## Zr$_{3}$GeO$_{8}$ in I$\bar{4}$2m
r²SCAN results
remark: without LO-TO splitting
highest zone-center phonon frequency: 763 cm-1

## RbNa2P in Pmmn
HSE06 results
remark: without LO-TO splitting
highest zone-center phonon frequency: 229 cm-1